Calculated properties

Crystal & Symmetry & System & Method & Remark & ΔE relative to the CsCl-type structure [meV per atom] \\
\hline
rhombohedral FeNi & R3̄m & - & LDA & doubtful: it includes the strain energy of another functional's geometry & -122.1 \\
rhombohedral gallium bismuthide & R3̄m & - & PBE & doubtful & 35.35 \\
rhombohedral NiZn & R3̄m & relaxed from the CuPt structure type & r2SCAN & doubtful: it includes the strain energy of another functional's geometry & 118.1 \\
orthorhombic CuZr & Cmcm & - & PBE & doubtful: it includes the strain energy of another functional's geometry & -25.44 \\
orthorhombic CoFe & Cmmm & - & MEAM (force field) & - & 6.02 \\
TlI & Cmcm & - & LDA & - & -21.60 \\
L10 CoPt & P4/mmm & - & r2SCAN & doubtful: it includes the strain energy of another functional's geometry & -125.7 \\
tetragonal NbRu & P4/mmm & - & PW91 & doubtful: it includes the strain energy of another functional's geometry & -26.02 \\
hexagonal TiZn & P6̄m2 & - & PW91 & doubtful: it includes the strain energy of another functional's geometry & 170.3 \\